Calculated properties

[r2SCAN] (110) AlCr2Se4 surface (space group Fd-3m, #227), outermost layer Se, subsurface Cr and, on the other side, outermost layer AlCrSe2, subsurface Se: γ_avg = 0.64 J m-2, average isotropic surface stress (positive = tensile) = 0.4 N/m
[r²SCAN with HSE06 band edges] LiCl·H2O (space group Cmcm, #63), native oxygen interstitial (O_i): trap level E_t − E_v (2+/+) = 0.33 eV, trap depth E_c − E_t (2+/+) = 6.61 eV, trap level E_t − E_v (+/0) = 1.02 eV, trap depth E_c − E_t (+/0) = 5.93 eV, trap level E_t − E_v (0/2-) = 3.14 eV, trap depth E_c − E_t (0/2-) = 3.81 eV
[DD-RSH-CAM] monoclinic ZrO2 (space group P21/c), interstitial O: trap level E_t − E_v (2+/+) = 1.52 eV, trap depth E_c − E_t (2+/+) = 4.65 eV, trap level E_t − E_v (+/0) = 1.56 eV, trap depth E_c − E_t (+/0) = 4.60 eV, trap level E_t − E_v (0/2-) = 3.22 eV, trap depth E_c − E_t (0/2-) = 2.94 eV
[HSE06] (10-1) CaLa2TiO6 surface (space group P2_1/c, #14), outermost layer O, subsurface O and O, from the bulk band edges: ionization potential (IP) = 6.4 eV
[HSE06] (111) K6Co2O5 surface (space group P4_2/mnm, #136), outermost layer K, subsurface K and 2 K, from the bulk band edges: electron affinity = -0.3 eV
[r2SCAN] zincospiroffite (Zn2Te3O8), (201) slab, outermost layer Te, subsurface O, O, 2 O and Zn, from the bulk band edges: electron affinity = 2.5 eV
[HSE06] Ba3MnSn2O9 (space group P-3m1), (0001) surface, ending in half a plane of Mn over BaO3, from the bulk band edges: electron affinity = 3.1 eV
[r²SCAN+U] Sr3Fe2O5 (space group Immm), (101) surface, ending in half a plane of Sr over Sr and O: Fe magnetic moment (topmost sites, within atomic spheres) = 3.34 μ_B
[r²SCAN+U+rVV10] MgNi3F8 (space group R-3m, #166): exfoliation energy = 18.9 meV/Å², layer exfoliation energy (ΔE_exf) = 52 meV per atom, depth of the monolayer valence band maximum below the vacuum level = 9.02 eV, 1L electron affinity = 3.85 eV
[r²SCAN with HSE06 band edges] scheelite-type BaWO4 (space group I4_1/a, #88), fluorine on the oxygen site (F_O): full width at half maximum of the emission band at 300 K for hole capture at charge 0 = 0.77 eV
[r²SCAN+U] Cr0.25V0.75O2 (space group Pmma, #51), random alloy: formation energy = -2.4 eV/atom
[HSE06] CdTe, phosphorus on the tellurium site next to indium on the cadmium site (P_Te–In_Cd) (remark: shallow levels aren't counted): only thermodynamically stable charge state = 0 e
[r²SCAN+rVV10 with HSE06 band edges] Mg2ZnTe3 (space group Cc, #9), antisite tellurium on the zinc sublattice (Te_Zn): unpaired-electron count n_unp at a net charge of +2 = 0.00, unpaired-electron count n_unp at a net charge of +1 = 1, unpaired-electron count n_unp at a net charge of 0 = 0.00, unpaired-electron count n_unp at a net charge of -1 = 1, unpaired-electron count n_unp at a net charge of -2 = 0.00
[r2SCAN] (10-11) Sc4PdPt2 surface (space group R-3m, #166), outermost layer Sc, subsurface Pt, Sc and Pd: outward displacement of the outermost Sc atoms relative to the slab centre = -0.07 Å
[r²SCAN+rVV10] (100) Pr2USe5 surface (space group Pnma, #62), outermost layer a half-occupied layer of Se, subsurface U, from the bulk band edges (remark: 4f levels left out): ionization potential (IP) = 4.4 eV
[r2SCAN] YRhGe2 (space group Immm, #71), Ge and Rh on each other's sites, charge: 0: antisite pair formation energy (nearby sites) = 1.76 eV